DFT results

We ran r2SCAN+U on BaCoTaO5 (C2/c) and found that its heat of formation is -2.64 eV atom⁻¹.